With PET-OMat-S (machine-learned potential), we obtain for the neutral point defect Th_i in cubic ThPt4Ge12 (space group Im-3) (34-atom supercell, elemental reference states) an E_form of -0.18 eV.